Calculated properties

Formula & System & Functional & Remark & Saddle-point energy relative to the isolated reactants [eV] \\
\hline
bare TiN(100) & reaction [C6H6N]* + Ru(PhEt)(Et-chd) → [C6H6N]Ru(PhEt)* + Et-chd (Ru(PhEt)(Et-chd) = (1-ethyl-1,4-cyclohexadiene)(ethylbenzene)ruthenium) at a full inhibitor layer of aniline (bound by aniline → C6H6N* + ½ H2; 4.5 per nm²), less one molecule per cell,, 1.78 nm² cell & optB88-vdW//r²SCAN+rVV10 & not checked against measurements; from a constrained structure, not a true saddle & 1.34 \\